First-principles data

Q: What does r²SCAN give for ordered Mg0.25Hg0.25Zn0.5S in I-42m?
A: The strongest Raman line is 53 cm-1, the strongest Raman line percent of area is 31, the strongest Raman line efficiency is 390 ×10⁻⁹ per cm per sr, the total Raman efficiency is 1300 ×10⁻⁹ per cm per sr and the mean electronic permittivity is 5.52.

Q: What does r2SCAN+rVV10 give for Rb3SbS3 in P2_13?
A: The highest phonon frequency is 343 cm-1, the highest longitudinal phonon frequency at gamma is 343 cm-1, the mean phonon frequency is 130 cm-1, the Debye temperature of the mean phonon frequency is 249 K, the widest phonon gap is 88 cm-1 and the zero point energy is 24.1 meV/atom.

Task: estimate the r2SCAN+SOC result for electrons in MgCd2Se2S in Cmc2_1.
Answer: highest power factor over relaxation time (300 K) 1.7 ×10¹⁰ W/(m K² s), highest power factor over relaxation time (600 K) 4.7 ×10¹⁰ W/(m K² s) and highest power factor over relaxation time (900 K) 8.3 ×10¹⁰ W/(m K² s)

Q: What does HSE06+SOC give for holes in trigonal Se?
A: The highest power factor over relaxation time (300 K) is 37 ×10¹⁰ W/(m K² s), the highest power factor over relaxation time (600 K) is 68 ×10¹⁰ W/(m K² s) and the highest power factor over relaxation time (900 K) is 93 ×10¹⁰ W/(m K² s).

Q: What does r2SCAN+U and HSE06 give for MnTiV2O6 in P1 (remark: signs depend on the cell's orientation)?
A: The piezoelectric stress coefficient (e11) is 0.29 C/m², the piezoelectric stress coefficient (e12) is -0.48 C/m², the piezoelectric stress coefficient (e13) is -0.01 C/m², the piezoelectric stress coefficient (e14) is 0.27 C/m², the piezoelectric stress coefficient (e15) is -0.96 C/m² and the piezoelectric stress coefficient (e16) is -0.31 C/m².

Q: What does r²SCAN give for Li2CaSiO4 in I-42m (remark: without LO-TO splitting)?
A: The top optical phonon is 889 cm⁻¹.

Task: estimate the r²SCAN result for CaC2-III.
Answer: mean phonon frequency (Ca) 188 cm-1 and mean phonon frequency (C) 536 cm-1

Task: estimate the r2SCAN+SOC result for holes in Sr6Te3SeS2 in C2/m.
Answer: Seebeck coefficient at 900 K (doping 1e+18 per cm³) 597 μV/K, Seebeck coefficient at 900 K (doping 1e+19 per cm³) 400 μV/K, Seebeck coefficient at 900 K (doping 1e+20 per cm³) 219 μV/K and Seebeck coefficient at 900 K (doping 1e+21 per cm³) 96 μV/K